Simulation summary

[PBEsol+U] As2P2SiSnZn2 (P1, triclinic) (remark: doubtful: it includes the strain energy of another functional's geometry): alloy formation enthalpy from the I-4 parent compounds Zn2SnSiAs4 and Zn2SnSiP4 = 2.782 meV atom⁻¹
[DFT (LDA)] As3PSiSnZn2 (P1, triclinic) (remark: doubtful: it includes the strain energy of another functional's geometry): alloy formation enthalpy from the I-4 parent compounds Zn2SnSiAs4 and Zn2SnSiP4 = 3.414 meV atom⁻¹